r2SCAN run on Ir₂OsO₆ [Pbcn] finished: volume = 11 Å³ per atom